SG4 predicts that Hf8V intermetallic [I4/mmm] (keeping the Ta8V lattice) has an average DOS within approximately ±0.2 eV of the Fermi level of 1.375 states/eV per atom.